| Formula | Symmetry | System | Functional | Remark | Result |
|---|---|---|---|---|---|
| Fr$_4$OCl$_2$ | No. 139 | - | HSE06 | - | calculated electronic band gap 1.26 eV |
| V$_2$Mo$_2$Al$_3$(0001) slab | No. 166 | 12.3 Å film | HSE06 | doubtful: it includes the strain energy of another functional's geometry | surface energy per unit area 2.27 J/m2 |
| Ga3N2P | Imm2 | Te substituting for P, 1 in 5 | r2SCAN | - | energy of substitution 2.57 eV |
| MgCdHg$_6$S$_8$ | No. 111 | neutral S$_\text{Hg}$ (site 2 of 3), 32-atom cell, from the pure elements | r2SCAN+SOC | doubtful: it includes the strain energy of another functional's geometry | formation enthalpy 2.13 eV |
| Pd$_5$Ni | No. 123 | - | PET-OMat-S (machine-learned potential) | - | Hill-averaged shear modulus G$_H$ 49.52 GPa; Young's modulus (Voigt–Reuss–Hill average) 134.9 GPa; C11 241.6 GPa; C12 103.4 GPa; C13 148.3 GPa; C33 189.2 GPa |
| Y2IrSi | C2 | Au substituting for Ir, 1 in 7 | mBEEF | - | DOS within ~0.4 eV of E$_F$ 0.705 states/eV per atom |
| Ti$_6$C$_5$O | No. 12 | neutral V$_\text{Ti}$ (site 2 of 2), 36-atom cell, from the pure elements | r2SCAN | - | formation enthalpy 6.74 eV |
| La$_3$Pt$_2$Si$_4$(001) slab | No. 12 | 8.3 Å film | r2SCAN | - | DOS within ~0.2 eV of E$_F$ 0.797 states/eV per atom |
| Ba$_2$TiRuO$_6$ | No. 65 | La$_\text{Ba}$, 1 in 6 | PBEsol | doubtful | energy of substitution -1.84 eV |
| TiRu$_2$Pt$_2$Al$_3$ | No. 99 | Au$_\text{Ru}$ (next to 4 Al, 1 Pt, 5 Ru and 4 Ti), 1 in 8 | r2SCAN+SOC | - | DOS within ~0.4 eV of E$_F$ 0.372 states/eV per atom |
| Lu2In4C3At6 | C2/m | - | rev-vdW-DF2 | - | volume 26.6 Å³/atom |
| Sr$_2$ZrSnO$_6$ | No. 12 | neutral V$_\text{Sr}$, 30-atom cell | r2SCAN | - | calculated widest band gap in the vicinity of the Fermi level 4.827 eV; calculated ε(lowest unoccupied) − ε(highest occupied) 0.000 eV |